Task: estimate the harmonic transition-state theory on r²SCAN+rVV10//rev-vdW-DF2 result for the reaction CH3CH2OH* → CH3CHOH* + H* on Ru(0001) precovered with 1.3 hfac per nm² (1.59 nm² cell, hfac: hexafluoroacetylacetonate) (remark: the same calculation in rev-vdW-DF2 missed its lab check on clean surfaces' barriers; any barrier to entering the layer is left out).
Answer: decadic logarithm of the reactive sticking coefficient at 300 °C in the absence of blocking by the layer 0.0

Task: estimate the HSE06 + a hydrogenic model with r²SCAN's band mass result for La at the Pb position (La_Pb) in galena (PbS) (remark: spin-orbit coupling matters here, and is left out; less sure for a partly filled d or f shell; this method missed its lab check).
Answer: (+/0) defect level above the top of the valence band 0.80 eV and donor ionization energy (+/0) 0.00 eV

Task: estimate the harmonic transition-state theory on rev-vdW-DF2 result for the reaction N2H4* → NH2NH* + H* on Rh(111) precovered with 3.0 PF3 per nm² (1.01 nm² cell) (remark: this method missed its lab check on clean surfaces' barriers; any barrier to entering the layer is left out).
Answer: decadic logarithm of the reactive sticking coefficient at 300 °C in the absence of blocking by the layer 0.0

Q: What does TASK give for an O vacancy near the interface of amorphous SiO2 on β-Ga2O3(-201) (5.8 Å into the amorphous SiO2 from interface 2, at a site bonded to 2 Si) (remark: one site in one model; a metastable level in HSE06; not converged with the cell's size; the same calculation in HSE06 missed its lab check)?
A: The charge transition level (CTL) +2/+1 with the β-Ga2O3 VBM set to zero is 2.52 eV and the charge transition level (CTL) +1/0 with the β-Ga2O3 VBM set to zero is 0.29 eV.